Simulation summary

We ran r²SCAN on calcium nickel germanide (Ca$_{4}$Ni$_{4}$Ge$_{3}$) (Cmcm) and found that its magnetic moment is 0.00 μ_B/atom.